## amorphous InGaZnO4 of low density (4.75 g/cm³), O atom (bonded to 1 In and 2 Ga; 2.99 Å from the defect) at interstitial H (charge -1; as H on metal; nearest metals In at 1.9 Å, In at 1.9 Å, Ga at 3.2 Å, Ga at 3.2 Å and Zn at 3.3 Å)
HSE06 on r2SCAN geometries results
remark: such values missed their lab check; a learned potential made the glass; usually not the lowest form at this charge; includes a lasting rearrangement of the glass
C_Q(¹⁷O): 5.45 MHz

## a-In–Ga–Zn–O with cation ratio In:Ga:Zn = 1:2:1, O atom (bonded to 2 Ga and 1 Zn at 1.85 to 1.91 Å), no defects, quench #4
HSE06 on r2SCAN geometries results
remark: such values missed their lab check; a learned potential made the glass
C_Q(¹⁷O): 6.09 MHz